Q: What does r2SCAN+U+rVV10 give for Ti₇Br₁₆ (P2₁/c)?
A: The mean Ti Bader volume is 11.8 Å^3 and the mean Br Bader volume is 34.1 Å^3.

Task: estimate the DFT-r2SCAN result for UCuSb2 (P21/m).
Answer: mean U Bader volume 22.6 Å^3, mean Cu Bader volume 14.6 Å^3 and mean Sb Bader volume 28.2 Å^3

Q: What does DFT-r2SCAN give for Y₄PS₃ (Pm3̄m)?
A: The mean Y Bader volume is 15.2 Å^3, the mean P Bader volume is 30.2 Å^3 and the mean S Bader volume is 27.1 Å^3.

Task: estimate the DFT-r2SCAN result for LiTlS₂ (I4̄2d).
Answer: mean Li Bader volume 3.6 Å^3, mean Tl Bader volume 24.3 Å^3 and mean S Bader volume 33.6 Å^3

Task: estimate the DFT-r2SCAN result for SrCrZr₂N₄ (Cmcm).
Answer: mean Sr Bader volume 16.2 Å^3, mean Cr Bader volume 8.8 Å^3, mean Zr Bader volume 11.7 Å^3 and mean N Bader volume 14.2 Å^3

Q: What does r2SCAN+rVV10 give for K₂TlSbCl₆ (R3)?
A: The mean K Bader volume is 21.8 Å^3, the mean Tl Bader volume is 31.6 Å^3, the mean Sb Bader volume is 19.1 Å^3 and the mean Cl Bader volume is 35.6 Å^3.

Task: estimate the DFT-r2SCAN result for Mn₂PdTe₄ (C2/m).
Answer: mean Mn Bader volume 12.9 Å^3, mean Pd Bader volume 18.5 Å^3 and mean Te Bader volume 32.0 Å^3

Task: estimate the DFT-r2SCAN result for Mn₂RuPt₉ (P4/mmm).
Answer: mean Mn Bader volume 9.6 Å^3, mean Ru Bader volume 13.2 Å^3 and mean Pt Bader volume 16.5 Å^3